Ti6RhCu (Fmmm), substitutional Ni impurity at the Cu site (NiCu), on 1 of 4 sublattice sites | optB88-vdW | N(E) within ~0.4 eV of E_F 1.064 states/eV per atom
Cd5HgS4Se2 (P3m1), neutral Se interstitial (Se(i)), 36-site supercell, all Δμ = 0 relative to the elemental phases | DFT (LDA) (remark: doubtful: it includes the strain energy of another functional's geometry) | formation energy E_f 1.09 eV
ZrIrSn (Pnma) | SCAN (remark: doubtful: it includes the strain energy of another functional's geometry) | enthalpy of formation -0.73 eV atom⁻¹
NbMoS2Se2 (P-6m2), neutral S on the Mo site (SMo), supercell of 24 atoms | r2SCAN+D3(BJ) | mean outward NN displacement Δr around the defect 0.063 angstrom | largest displacement magnitude among host-lattice atoms 0.105 angstrom
CaScZnGa (F-43m), (110) facet, film 4.9 angstroms in thickness | DFT-HSE06 | calculated bandgap 0.00 eV
Mg2AuSn (P4/mmm), (110) facet, film 11.5 angstroms in thickness | DFT-r2SCAN | E_vac − E_F 4.01 eV
Hf5Fe2Au (I4/mcm), neutral Fe monovacancy (VFe), 32-site supercell, all Δμ = 0 relative to the elemental phases | mBEEF (remark: doubtful: it includes the strain energy of another functional's geometry) | formation energy E_f 1.48 eV
AgCdGaTe3 (Cc) | DFT-PBEsol | enthalpy of formation -0.26 eV atom⁻¹
LaRhPdSbAs (P4/nmm) | DFT-HSE06 | calculated bandgap 0.00 eV
Hf2PdAl3 (P6_3/mmc), substitutional Sn impurity at the Al site (SnAl), on 1 of 18 sublattice sites | DFT-PBEsol | N(E) within ~0.4 eV of E_F 0.773 states/eV per atom
Cd4MgZn3S2Te6 (Cm) | DFT-PBEsol | average volume per atom 29.2 Å³ per atom
Cr4AgZnS8 (I-4m2), neutral Cr on the S site (CrS) (next to 3 Cr and 1 Zn), 28-site supercell, all Δμ = 0 relative to the elemental phases | DFT-HSE06 (remark: doubtful: it includes the strain energy of another functional's geometry) | formation energy E_f 1.94 eV
SnGe13 (P1), neutral Sn interstitial, 28-atom cell | N12 (remark: doubtful: a label or description may not fit the structure that was computed) | N(E) within ~0.4 eV of E_F 0.164 states/eV per atom
Ca2HfIr3 (P6_3/mmc), (10-10) facet, film 9.8 angstroms in thickness | DFT-HSE06 | E_vac − E_F 3.20 eV
YSc2AlO6 (R3), substitutional Sn impurity at the Al site (SnAl), on 1 of 4 sublattice sites | r2SCAN0 | calculated max. energy gap near E_F 3.751 eV | calculated electronic gap between occupied and empty levels 2.423 eV | net spin magnetization integrated over the cell 1 μB | maximum local spin moment 0.231 μB
Cu2Ag2Al3 (P1) | LDA (VWN) | N(E) within ~0.4 eV of E_F 0.304 states/eV per atom